DFT results

## molecule of O2 occupying an interstice in an amorphous oxide of Ga and Zn in the atomic ratio 1:1, in the configuration beside a void that for defect charge 0 is triplet-state O2, one oxygen atom having a 2.46 Å bond to zinc and the other no bond to a metal
r²SCAN results
remark: a learned potential made the glass; not checked against measurements, and a related check on crystals missed; one site in one model
(0/−2) CTL below the CBM: 0.56 eV
(0/−1) CTL below the CBM: 0.37 eV
(−1/−2) CTL below the CBM: 0.75 eV

## HfSiO4 in I41/amd, vacancy of O, in its lowest form at each charge
DD-r2SCAN results
remark: the spin is unsure; not checked against measurements
relaxation volume of the defect with charge -2, electron chemical potential at the VBM: 1.3 Å3
charge-state -2 relaxation volume, Fermi level pinned to the conduction band edge: -6.5 Å3
sensitivity of the defect formation energy to biaxial tensile strain in the (001) plane, charge state -2, electron chemical potential at the VBM: 49 meV/%
rate of change of the formation energy with uniaxial-stress tensile strain along [100], q = -2, Fermi energy at the valence band edge, lowest value over orientations: 5 meV/%
strain coefficient of the formation energy (tension positive) for uniaxial loading along [100] with free lateral relaxation, most positive over orientations, charge -2, Fermi level at E_V: 41 meV/%

## zinc-blende ZnS(110), with one H2S for each top Zn, a third of them split into SH and H, surface S atom (bonded to H and Zn, and to Hf of the adsorbate; 0.1 Å below the adsorbate-free surface's top heavy atom) beside the adsorbed product of the step S-H* + Hf(NMe2)4 → S-Hf(NMe2)3* + HNMe2, coverage = 0.82/nm2
r2SCAN ΔSCF on r2SCAN+rVV10 geometries results
remark: its lab check passed, but had no case like this; the surface is metastable, as it has a lower form; the product may have lower forms
S 2p3/2 XPS peak position on a binding-energy scale zeroed at the adsorbate-free surface's vacuum level and calibrated with one measured line: 167.19 eV
ΔE_B(S 2p3/2) relative to the substrate line: 0.82 eV
S 2p3/2 core-level shift excluding final-state screening, relative to the same line of the substrate: 0.11 eV
relaxation contribution to the S 2p3/2 chemical shift with respect to the substrate peak: 0.71 eV

## H-terminated Ge(110), reaction SnH4(g) + H* → SnH3* + H2(g) (exchange with a surface group; the two bonds swap partners) at a surface Ge atom, surface cell area 1.36 nm²
ωB97M-V//r2SCAN+rVV10 with a CCSD(T) cluster correction results
remark: not checked against measurements; other bonds change too; the product isn't quite the equation's
reverse barrier from the adsorbed products: 1.71 eV

## the aqueous oxidation of the Ge-Si bond of GeH2(SiH3)-SiH3 (a cluster model of SiGe) by HO2⁻, 1 further explicit water, etchant at 1 mol/L, multistep oxidation
ωB97M-V/SMD//B3LYP-D4 results
remark: this method missed its lab check; with so few waters the separated reactants lie too high, so the etchant seems too reactive; ωB97M-V's barriers for Ge and SiGe are far above those from measured etch rates
gas-phase electronic energy term in the Gibbs free energy barrier ΔG‡ at 25 °C: 32.2 kJ/mol
implicit solvation contribution to the free energy barrier at 25 °C: 2.8 kJ/mol
zero-point vibrational energy (ZPVE) contribution to the Gibbs energy of activation at 25 °C: -4.2 kJ/mol
thermal enthalpy contribution to ΔG‡ at 25 °C: -1.6 kJ/mol
−TΔS contribution to ΔG‡ at 25 °C: 5.1 kJ/mol

## Cu in Fm-3m, step along [001] on the (110) surface, unreconstructed, one layer high, from the vicinal (320) surface with terraces 6.3 Å wide
PBEsol results
remark: the same calculation in r2SCAN+rVV10 missed its lab check
energy to form one repeat length of step edge: 162 meV
E_step per unit length: 45.4 meV/Å

## zb-AlN:Sc with Sc on 41.7% of cation sites, zero stress, one Al28Sc20N48 special quasirandom structure (SQS)
r2SCAN+rVV10 results
remark: not checked against measurements
ΔE relative to wurtzite: 115.6 meV per formula unit

## substrate-free Hf0.5Zr0.5O2 film with a thickness of 3 cation layers, cut parallel to the (111) plane of the polar Pca21 crystal, polar along c, Hf and Zr ordered in alternate layers, positive face with 4 adsorbed H2O minus 1 H⁺, negative face with 4 adsorbed H2O plus 1 H⁺, all per 45 Å²
r2SCAN+rVV10 results
remark: the same calculation in HSE06 missed its lab check; some molecules are loosely bound and turn easily; sensitive to the arrangement of H; the k-mesh can miss a band edge
bulk-referenced ionization potential of the positively polarized surface: 6.23 eV
IE from the bulk valence band edge (P⁻ face): 5.38 eV